DFT results

crystal  symmetry  method  interband imaginary permittivity ε″ at 3 eV  interband imaginary permittivity ε″ at 5 eV
Y₄PS₃  Pm3̄m, no. 221  DFT (r2SCAN)  2.3  4.8
Ba₂BiSe₄  Pbam, no. 55  r2SCAN+rVV10  5.9  5.5